Calculated properties

Formula; Symmetry; System; experiment; Functional; Remark; Result
Ag2CdGeTe4 (213) surface; I-4, No. 82; -; -; r²SCAN; may be polar; surface energy 0.35 J/m2
ErMn6Sn6; P6/mmm, No. 191; -; -; r²SCAN; -; formation energy -0.18 eV/atom
ordered In0.5Ga0.5O; Pbca, No. 61; -; -; r²SCAN; -; volume 14.9 Å³/atom
TbMn4Si2; P42/mnm, No. 136; -; -; r²SCAN; -; mean energy of a set of vacancies 2.05 eV
CuTaO3; R-3c; -; -; r²SCAN; -; net magnetic moment 0.00 μB/atom
stannite-type CuZn2GaSe4 (102) surface; -; slab: large; -; the study of adsorption in HSE06+D4 (starting from r²SCAN's structures); -; adsorption energy of H2O by HSE06+D4 -0.96 eV
ordered In0.75Al0.25P; P-43m, No. 215; Fe_Al defect; -; the study of a defect (r²SCAN, against HSE06's band edges); -; defect's formation energy in mid-gap, under the growth that favours it 1.47 eV
HfSnO4; Cmmm, No. 65; V_O⁰ defect; -; r²SCAN; -; change of the net moment by a vacancy 0.00 μB
Cu2Te; C2/m, No. 12; -; Cu2Te (phase not stated): formation enthalpy -10 kcal/mol (298 K); r²SCAN+rVV10; -; formation energy -0.05 eV/atom
Sb3AsTe6; Cm; -; -; r²SCAN+D4; -; exfoliation energy 16.8 meV/Å²
Mo8BrF47 (112) surface; I4mm, No. 107; -; -; r²SCAN+rVV10; -; surface energy 0.03 J/m2
ScNbNi2Sn2 (110) surface; I-42d, No. 122; spin-restricted; -; r²SCAN; -; surface energy 1.99 J/m2
Mg2VO4Cl; Pbcm, No. 57; -; -; DD-r²SCANH; -; excess of the least direct gap over the band gap by DD-r2SCANH 0.00 eV
AgCuInGaTe4; I-4; interstitial Fe; -; r²SCAN+rVV10, against HSE06's band edges; -; "defect's donor level, below the conduction-band bottom 0.13 eV; defect's deepest level, from the nearer band edge 0.13 eV"
Hf3CoAl2C; Fd-3m, No. 227; -; -; r²SCAN; -; bulk modulus 172 GPa
MgCuZn; Imma, No. 74; -; -; RPBE; -; "adsorption energy of H by RPBE -0.078 eV; adsorption energy of CO by RPBE -0.70 eV; adsorption energy of H less that of CO by RPBE 0.62 eV"
MoGe (100) surface; P213, No. 198; sites: 1; -; RPA, on RPBE's structures; -; adsorption energy of H in the RPA -0.26 eV
ZrIrZn; Pnma, No. 62; -; -; r²SCAN; -; "density 11.32 g/cm³; energy above competing phases 86 meV/atom; cohesive energy 5.47 eV/atom; states at Fermi level 0.47 per eV per atom"
Hf3Se2; I4/mmm, No. 139; -; -; r²SCAN; -; "density 10.52 g/cm³; energy above competing phases 25 meV/atom; cohesive energy 5.90 eV/atom; states at Fermi level 0.29 per eV per atom"
RaSrAuSi3; Fmmm, No. 69; V_Au⁰ defect; -; r²SCAN; -; change of the net moment by a vacancy 0.00 μB
Sc2In4O9; P-3c1, No. 165; Li_i defect; -; a hydrogen-like model (on r²SCAN's band mass); a hydrogen-like estimate; "defect's donor level, below the conduction-band bottom 0.02 eV; defect's deepest level, from the nearer band edge 0.02 eV"
CaGa2O4; Pna21, No. 33; -; -; HSE; -; calculated least direct gap 4.87 eV
RuTe2; Pa-3; (210) surface; -; r²SCAN+rVV10; -; surface energy 1.42 J/m2
Pt2GaSi2 (0001) surface; P63/mmc, No. 194; -; -; r²SCAN; -; work function 4.66 eV
Ba5Ga5Sb; P-6m2, No. 187; -; -; r²SCAN; -; net magnetic moment 0.00 μB/atom
Bi2Ir2O7; Fd-3m, No. 227; -; -; r²SCAN+rVV10; -; volume 12.4 Å³/atom
6H-SiC; P63mc; Sb on Si's site; -; a hydrogen-like model (on r²SCAN's band mass); a hydrogen-like estimate; "defect's donor level, below the conduction-band bottom 0.08 eV; defect's deepest level, from the nearer band edge 0.08 eV"
La2ZrS5; Pnma, No. 62; -; -; r²SCAN; -; electronic permittivity by r2SCAN 8.19
Co8Al; I4/mmm, No. 139; -; -; r²SCAN; -; "density 8.31 g/cm³; cohesive energy 4.65 eV/atom; states at Fermi level 0.58 per eV per atom"
Mg3Si4O10F2; P-1; -; -; r²SCAN; -; "density 2.80 g/cm³; energy above competing phases -12 meV/atom; cohesive energy 6.03 eV/atom"
Co16GeO3(CO3)15; R32, No. 155; -; -; r²SCAN+U; -; "density 4.29 g/cm³; energy above competing phases 26 meV/atom"
Ni2In3; P-3m1; -; -; r²SCAN; -; "density 8.72 g/cm³; energy above competing phases -20 meV/atom; cohesive energy 3.52 eV/atom; states at Fermi level 0.31 per eV per atom"